Computed values

V4ReRu (P4/mmm) by r2SCAN → dip position in the reflection spectrum 660 nm, reflectance R(λ_dip) 57 %
GdMoO4F (P2_1/c, no. 14) by r2SCAN → Mo quadrupolar coupling magnitude 2.91 MHz, highest-frequency Mo NQR line 0.801 MHz, principal EFG component Vzz at the F site -2.45 ×10²¹ V/m², F-site field-gradient asymmetry parameter 0.87
Ba2MgAu3As4 (P-4m2) by r2SCAN → Bader partial charge averaged over Ba sites 1.36 e, Bader partial charge averaged over Mg sites 1.60 e, Bader partial charge averaged over Au sites -0.55 e, Bader partial charge averaged over As sites -0.67 e
BaCu6Te6Se (P2) by r2SCAN → elastic stiffness C11 78.5 GPa, elastic stiffness C12 39.6 GPa, elastic stiffness C13 43.1 GPa, elastic stiffness C22 76.5 GPa, elastic stiffness C23 39.9 GPa, elastic stiffness C33 74.9 GPa